| Crystal | System | Functional | Remark | Ni 2p3/2 binding energy (referenced to the Fermi level, calibrated to one measured line) [eV] |
|---|---|---|---|---|
| bare NiSi(010), in the setting Pnma, whose b is the shortest axis | surface Ni atom (bonded to 4 Si, and to Cl of the adsorbate; 0.2 Å above the adsorbate-free surface's top heavy atom; one of 2 alike) beside intact adsorbed GeCl4, coverage 0.89 per nm² | r2SCAN ΔSCF on r2SCAN+rVV10 geometries | its lab check passed, but had no case like this; the thin slab distorts; the surface is metastable, as it has a lower form; partly dissociated, with a bond stretched by over 18%; its calibration, in a metal, may not carry over; at best metastable, as a reacted form is lower | 852.88 |
| bare Ni(111) | surface Ni atom (bonded to 9 Ni, and to O of the adsorbate; level with the adsorbate-free surface's top heavy atom; one of 3 alike) beside reacted MoO2Cl2 (split into ClMoO2 (on Ni) and Cl (on Ni)), coverage 1.20 per nm² | RPBE ΔSCF on r2SCAN+rVV10 geometries | its lab check passed, but had no case like this; its calibration, in a metal, may not carry over; other products may be lower; about the mean of a spin-split line | 851.91 |